Calculated properties

When the recoil ejection of ZrF from the surface of monoclinic ZrO₂(1̄11) after fluorination to a coverage of 18.0 F/nm² (Zr at z_top − 1.80 Å (z_top = highest atom), ZrF kicked as one unit along the outward normal, bonded to the surface via 3 Zr-O and 4 Zr-F, A = 1.33 nm², T = 0 K) is calculated with PBEsol on r²SCAN geometries (remark: not checked against measurements), the unrelaxed binding energy of ZrF (cost of removal as a neutral unit, all atoms fixed) is 19.70 eV.
We ran DD-r²SCAN on the v_O-Hᵢ complex in monoclinic HfO₂ (P2₁/c) (3-fold Hf-coordinated O site, mean distance 2.08 Å, total magnetic moment 0 μB for q = +3 and 1 μB for q = +2) (remark: one charge is never the lowest (negative U); the pair isn't bound at some charges; such values missed their lab check) and found that its PL band width W(0 K) for electron capture by the +3 state is 0.51 eV.